{"compound": "CrCa₂F₆", "space_group": "#136", "method": "r2SCAN+U", "chromium 3d occupation number per atom": 4.3, "centroid of the occupied Cr 3d PDOS (E_VBM = 0) [eV]": -1.83, "fluorine 2p occupation number per atom": 5.8, "centroid of the occupied F 2p PDOS (E_VBM = 0) [eV]": -6.07}
{"compound": "EuInI3", "space_group": "Cmcm", "method": "r2SCAN+rVV10", "europium 5d occupation number per atom": 1.3, "europium 4f occupation number per atom": 7.0, "centroid of the occupied Eu 4f PDOS (E_VBM = 0) [eV]": -0.09, "indium 5s occupation number per atom": 2.0, "centroid of the occupied In 5s PDOS (E_VBM = 0) [eV]": -4.45, "indium 5p occupation number per atom": 0.9}
{"compound": "Ba2Pt2Ga", "space_group": "C2/c", "method": "r2SCAN meta-GGA", "barium 5p occupation number per atom": 6.0, "barycentre of the filled part of the Ba 5p band referenced to the Fermi energy [eV]": -13.84, "platinum 5d occupation number per atom": 9.2, "barycentre of the filled part of the Pt 5d band referenced to the Fermi energy [eV]": -3.08, "gallium 4s occupation number per atom": 1.5, "barycentre of the filled part of the Ga 4s band referenced to the Fermi energy [eV]": -6.19}
{"compound": "Rh₂MnK₂S₆", "space_group": "#12", "method": "r2SCAN meta-GGA", "sulfur 3p occupation number per atom": 4.7, "centroid of the occupied S 3p PDOS (E_VBM = 0) [eV]": -2.99}